{"formula": "Ag2GaISe2", "sg": "Cc", "xc": "r2SCAN+rVV10", "formation energy [eV/atom]": -0.37}